Computed values

r²SCAN-D4//ωB97X-D3(BJ) gives gaseous PhOMe (name: anisole) (remark: not checked against measurements; the ion is at best metastable) an adiabatic electron affinity (anion is a weakly bound complex of fragments) of -0.13 eV and a VDE of the anion (dissociated into weakly bound fragments) of 2.37 eV. B2GP-PLYP-D3(BJ)//ωB97X-D3(BJ) predicts that the gas-phase reaction e + (NbF5)2 → NbF5⁺ + NbF5 + 2e (dissociative ionisation) (remark: not checked against measurements) has a thermodynamic energy threshold E_thr at 0 K of 14.32 eV. PBE0-D3(BJ)//ωB97X-D3(BJ) predicts that dissociative ionization of gas-phase ScI2 by electron impact to give ScI⁺ + I + 2e⁻ (remark: not checked against measurements) has a thermodynamic energy threshold E_thr at 0 K of 10.06 eV. optB88-vdW//r²SCAN+rVV10 predicts that the reaction O-H* + SiH3(NSi2H6) → O-SiH2(NSi2H6)* + H2 on amorphous SiO2 with 4.1 OH per nm² (1.45 nm² cell) (remark: not checked against measurements; one patch of a glass that a learned potential made; the slab has a lower form) has a reaction energy before product desorption, relative to the separated reactants of -1.54 eV, a reaction energy including product desorption, relative to the separated reactants of -1.46 eV and an E_des of the gaseous product of 0.08 eV. r²SCAN with HSE06 band edges predicts that Cl_i in hexagonal La2O3 (space group P-3m1, #164) (in the growth that favours it most, with chemical potentials relative to the elements of -1.87 eV for Cl) (remark: a lower state may be missing; not checked against measurements) has an E_form at the VBM (q = +1) of 2.56 eV. ωB97M-V//ωB97X-D3(BJ) predicts that MoF(g) + e⁻ → Mo(g) + F⁻(g) (remark: not checked against measurements) has a thermodynamic energy threshold E_thr at 0 K of 1.52 eV. B3LYP-D4/C-PCM predicts that the aqueous reaction of water with the SiCN model cluster Si(OH)3-NHSi(CH3)3 that breaks the Si–N bond (3 further explicit waters, in pure water, associative path) (remark: this method missed its lab check; ωB97M-V's Si-N barriers are far below those from measured etch rates) has a G(top) − G(bottom) at 25 °C for the two points that set the ωB97M-V barrier of 80.2 kJ mol⁻¹. optB88-vdW//r²SCAN+rVV10 predicts that MoCl5 adsorbed on a full inhibitor layer of 1,3-dimethylimidazol-2-ylidene (bound by IMe → C5H7N2* + ½ H2; 2.6 per nm²) on bare Mo(110) surface (1.54 nm² cell) (remark: not checked against measurements) has an adsorption energy for molecular (undissociated) adsorption, negative if favourable of -3.02 eV. rev-vdW-DF2//r²SCAN+rVV10 predicts that the reaction BH3(g) → BH2* + H* (dissociative adsorption) at two bonded surface atoms (bare Ge and bare Ge) on Si(110) surface with its remaining dangling bonds terminated by H (1.25 nm² cell) (remark: not checked against measurements) has an adsorption energy before reaction, E(adsorbed) − E(separated) of -1.06 eV and an energy of reaction, from isolated reactants to product of -1.24 eV. PBE0-D3(BJ)//ωB97X-D3(BJ) gives an intermediate complex in the gas-phase oxidative addition reaction of RhCl(PF3)2 with SiH4 yielding RhH(SiH3)Cl(PF3)2 (singlet, with both the old and the new bonds) (remark: not checked against measurements) a H_rel (298 K, separated reactants as zero) of -83.8 kJ mol⁻¹. optB88-vdW//rev-vdW-DF2 predicts that CHNH2 on the Si-terminated IrSi(011) surface (axes b < a < c) (remark: the same calculation in rev-vdW-DF2 missed its lab check) has a ΔE_form with CH4, NH3 and H2 gases as the energy reference of 0.94 eV. r²SCAN+rVV10 gives Se_S in free-standing monolayer 1T-HfS2 (remark: such values missed their lab check) a transition level (2+/0) above Ev of -0.55 eV, a transition level (2+/0) below Ec of 2.17 eV and an absolute (+2/0) transition level (vacuum level = 0) of -7.25 eV. r²SCAN+rVV10//rev-vdW-DF2 gives *SiH4 + *Cl → *SiH3 + *HCl on MoSi2(10-11) (hexagonal, Si-terminated) (remark: the same calculation in rev-vdW-DF2 missed its lab check) an activation barrier from reactants adsorbed at infinite separation of 1.82 eV. r²SCAN+rVV10 predicts that polar orthorhombic Hf0.5Zr0.5O2 (space group 29) with cation-site Mg at 6.25% and compensating O vacancies on 3.12% of the O sublattice ((001) film at -2% biaxial strain, one quasi-random Hf15Zr15Mg2O62 cell, single domain, axis 1 the long one and 3 along the polarization as counted from fluorite) has a clamped-ion piezoelectric stress constant e33 of 0.56 C/m2, an internal-relaxation part of the piezoelectric stress coefficient e33 of -0.44 C/m2 and an elastic constant C33 without internal-strain relaxation of 464 GPa. ωB97M-V//ωB97X-D3(BJ) gives the gas-phase ion-pair formation e⁻ + InMe2(NHtBu) → InMe2⁻ + NHtBu⁺ (rearranged) + e⁻ (remark: not checked against measurements) a thermodynamic energy threshold E_thr at 0 K of 6.72 eV. r2SCAN predicts that In-substituted wurtzite AlN (33.3% cation-site substitution) ((0001) film at +2% biaxial strain, one quasi-random Al32In16N48 cell, uniform polarization reversal through the layered hexagonal structure) (remark: not checked against measurements) has a barrier height for polarization switching of 397.3 meV per formula unit, an energy difference between the reversed and initial states at fixed dopant positions of -0.1 meV per formula unit and a spontaneous polarization Ps (half the switched charge along c) of 116.7 μC/cm².